First-principles data

HSE06 on r2SCAN geometries gives Cd dissolved interstitially in amorphous silicon nitride SiN:H with 20% H (charge q = +2, E_F − E_VBM = E_g/2, mean of the per-cell minimum-energy sites) (remark: not checked against measurements; the glass is a bond-switching model) a dissolution energy with respect to a free Cd atom of 1.52 eV. GGA-PBEsol predicts that Ca2Pd2Ag (Immm) (r2SCAN-optimized geometry with lattice parameters a < b < c) has a mean Fermi velocity v_F of 7.66 ×10⁵ m/s. GGA-PBEsol gives LaPt4In (F-43m) (r2SCAN structure) a ρλ at constant λ of 19.0 ×10⁻¹⁶ Ω m². DFT-LDA predicts that wurtzite AlN with Y on 16.7% of the cation sites, with the dopants confined to every second basal plane (stress-free, Al40Y8N48 cell) (remark: not checked against measurements) has an a lattice parameter of 3.204 Å and a cell length c of 5.057 Å. ωB97M(2)//PBE0-D3(BJ) predicts that the gas-phase reaction Zr(NMe2)2(OiPr)2 → Zr(NMe2)(OiPr)2 + NMe2 (remark: not checked against measurements) has a bond dissociation enthalpy at 298 K of 359.7 kJ/mol. HISS + transition-state theory with r2SCAN prefactors gives interstitial H in a non-crystalline In-Ga-Zn mixed oxide (In:Ga:Zn = 3:1:1 by moles of metal) (S7 (168-atom structural model)) (remark: a learned potential made the glass; the activation energy is too high, to judge by measurements) a diffusion activation energy of the defect (charge state +1, 100–400 °C) of 1.27 eV and a log10 of the frequency factor D_0 for diffusion in cm²/s, charge +1, 100–400 °C of -1.2. HSE06 on r2SCAN+rVV10 geometries gives wurtzite AlN with Mg on 16.7% of the cation sites and Ta on 8.33% of the cation sites ((0001) film at +1% biaxial strain, one quasi-random Al36Mg8Ta4N48 cell, uniform polarization reversal through the layered hexagonal structure) (remark: not checked against measurements) an energy barrier for polarization reversal of 248.4 meV per formula unit. scalar-relativistic LDA predicts that a two-atom system of uncharged Na and Hg in free space (collision treated classically, repulsive wall only, lowest state found, as a function of relative translational energy) (remark: not checked against measurements) has a σ_MT(E = 100 eV) of 3.88 Å², a σ_MT(E = 300 eV) of 2.31 Å², a σ_MT(E = 1000 eV) of 1.19 Å² and a σ_MT(E = 3000 eV) of 0.590 Å². optB88-vdW//rev-vdW-DF2 predicts that cyclo[CCH2CH2CHCHCH2CH2CH]_ads → cyclo[CCH2CH2CHCHCHCH2CH]_ads + H_ads at the rhodium (211) surface (remark: the same calculation in rev-vdW-DF2 missed its lab check) has a reaction barrier measured from the adsorbed reactant of 0.49 eV. CCSD(T)//ωB97X-D3(BJ) gives the gas-phase dissociative electron attachment e⁻ + MoO2Et → Mo(O)Et + O⁻ (remark: not checked against measurements; some of this molecule's thresholds have a large triples correction) a 0 K thermochemical threshold energy of 5.51 eV. r2SCAN-D4/SMD//B3LYP-D4 with no outer waters predicts that the aqueous conversion of [Ni(HO2)(H2O)5]⁺ (octahedral, triplet, ligand bound by 1 O, protonated at O) to [Ni(HO2)(H2O)4]⁺ (square pyramidal, triplet, ligand bound by 1 O, protonated at O) (balanced by liquid water; ligand, in any protonation state: peroxide) (remark: not checked against measurements) has a ΔG° at 25 °C of 20.4 kJ/mol. RPBE//r2SCAN+rVV10 predicts that the reaction Hf(NH3)2* + 4 F* → Hf vacancy + HfF4(NH3)2(g) at a top Hf atom (originally bonded to 6 F) on non-crystalline HfF4 (A = 1.39 nm² per surface cell) (remark: not checked against measurements; one site of one small amorphous model) has an energy change on desorption of the etch product of 0.84 eV. rev-vdW-DF2 gives the band of the Si-N stretch of NH2 bonded to Si (mixed with the motion of the slab's own bonds; 2 modes per cell) at the reacting site before the step N-H* + HfCp(NMe2)3 → N-Hf(C5H5)(NMe2)2* + HNMe2 on β-Si3N4(0001) with 6.0 NH2 and 6.0 NH per nm² (1.5 nm² cell) a mean internuclear distance r of the bonds taking part in the stretch of 1.741 Å. GGA-PBEsol predicts that wurtzite Al0.75Sc0.25N containing 16.7 at.% yttrium relative to total cations ((0001) epitaxial film, 0% biaxial strain, alloy modeled by one Al28Sc12Y8N48 SQS) (remark: not checked against measurements) has a static dielectric constant in the c-plane, strain-clamped of 10.87 and an ε_zz (static, z ∥ c) at constant strain of 15.45. HSE06 hybrid DFT gives interstitial H near the interface of HfO2/SiO2 on Si(110) (2.7 Å into the amorphous SiO2 from interface 3, the second interface of SiO2 with HfO2, bonded to 1 O at charge +1, bonded to 1 Hf at charge -1) (remark: one site in one model; one charge is only metastable; its depth differs with its charge; this method missed its lab check) an ε(+1/0) − E_VBM, Si of 2.15 eV, an E_C − E_t (+1/0, Si) of -1.03 eV, a defect level (+1/0) above E_V of a-HfO2 of 4.74 eV, a thermodynamic transition level (+1/0), energy below the conduction band minimum of amorphous HfO2 of 0.82 eV, a defect level (+1/0) above E_V of a-SiO2 of 5.57 eV and a thermodynamic transition level (+1/0), energy below the conduction band minimum of amorphous SiO2 of 1.90 eV. r2SCAN + Kubo-Greenwood on PBEsol geometries predicts that antisite disorder in TiSi (Pnma) (long-range order parameter 0.75, where 1 is ordered and 0 random, atoms at rest, averaged over directions) (remark: not checked against measurements; may be somewhat high, as the method gives the perfect crystal a resistivity too; the host has few or slow carriers, so it may be off severalfold; run without spin, though such a defect may be magnetic; the lattice partly rebuilt itself on relaxing; a cell changed shape, which a film might not allow) has a residual electrical resistivity of 189 uOhm cm.